Calculated properties

We ran r2SCAN+U on CuRa2TeO6 (C2/m) and found that its ΔE_hull is 0.0 meV atom⁻¹, its ρ_calc is 8.24 g cm⁻³ and its E_form (SOC) is -2.020 eV atom⁻¹.